Computed values

glassy Ta3N5, reaction Ta-N + H2 → Ta-H + H-N of one molecule with one Ta-N bond, at one 2.2 Å bond picked for a low transition state, with the attacked Ta bonded to 6 N, and the leaving N to 4 Ta at angles of 96°, 98° and 160° to the bond, before the molecule comes by r²SCAN+rVV10 (remark: a learned potential made the glass) → net atomic charge on the attacked Ta (Bader) 2.58 e, Bader effective charge of the departing N atom -1.54 e